orthorhombic SrMn<sub>6</sub>O<sub>11</sub> [Cmc2<sub>1</sub>]
functional: r2SCAN+U
shear modulus μ: 69.3 GPa
elastic modulus (E): 183 GPa
Poisson ratio (ν): 0.32
density ρ: 5.16 g/cm^3
modulus of hydrostatic compression: 169 GPa
A<sub>U</sub>: 0.28

rhombohedral Co<sub>4</sub>ZnGa<sub>3</sub> [R-3m]
functional: DFT (r2SCAN)
shear modulus μ: 95.9 GPa
elastic modulus (E): 240 GPa
Poisson ratio (ν): 0.25
density ρ: 9.15 g/cm^3
modulus of hydrostatic compression: 163 GPa
A<sub>U</sub>: 0.75